Crystal  Symmetry  Functional  Result
Li3BiF6  Cmc21  r2SCAN  volume 10.4 Å³/atom
mu-Nb6Co7  R-3m  PBE  largest local moment 1.02 μB; magnetization 0.00 T; unsigned degree of spin polarisation at E_F 0.0 %; energy of the lowest non-ferromagnetic order relative to the ferromagnetic state 0.0 meV per magnetic atom